DFT results

Compound & Space group & System & Method & Remark & Result \\
\hline
NbCuTe$_2$ & P2$_1$/m, no. 11 & - & hybrid DFT (HSE06) & - & near-Fermi-level density of states (DOS, window half-width ≈ 0.2 eV) 0.247 states/eV per atom \\
Na$_2$LiCoH$_6$ & P$\bar{3}$m1, no. 164 & neutral Li antisite on the Co site, 60-atom cell & hybrid DFT (HSE06) & - & mean outward NN displacement Δr around the defect 0.205 Å; largest displacement magnitude among host-lattice atoms 0.214 Å \\
Y$_2$ScGe$_2$ & P4/mbm, no. 127 & - & DFT (PBEsol) & - & near-Fermi-level density of states (DOS, window half-width ≈ 0.2 eV) 0.769 states/eV per atom; G$_{VRH}$ 57.27 GPa; isotropic Young's modulus in the Voigt–Reuss–Hill (VRH) scheme 140.1 GPa; elastic modulus C$_{11}$ 167.2 GPa; elastic modulus C$_{12}$ 38.42 GPa; elastic modulus C$_{13}$ 51.17 GPa \\
VCu$_4$Ru$_4$ & I4/mmm, no. 139 & - & DFT (r2SCAN) & - & near-Fermi-level density of states (DOS, window half-width ≈ 0.4 eV) 0.862 states/eV per atom \\
Ruddlesden-Popper Sr2TiO4 & I4/mmm & W substituting for Ti, 1 in 9 & WC & doubtful: it includes the strain energy of another functional's geometry & substitution energy E$_{sub}$ 3.8 eV \\
InSb-IV & Cmcm & Nb substituting for In (site 1 of 2), 1 in 12 & PET-OMAD-S (machine-learned potential) & - & substitution energy E$_{sub}$ 1.2 eV \\
Cd4SiGeSe8 & Amm2 & - & DFT (r2SCAN) & doubtful & hole effective mass (harmonic mean over directions) 0.726 mₑ \\
MgMn$_2$O$_8$ & P$\bar{3}$m1, no. 164 & nanosheet, 2 layers & r²SCAN+D3(BJ) & doubtful & hole effective mass (harmonic mean over directions) 2.117 mₑ \\